First-principles data

InB<sub>2</sub>P<sub>2</sub>As (No. 156); PET-OMat-S (machine-learned potential); lowest zone-center optical phonon frequency (negative if imaginary): 74.63 cm-1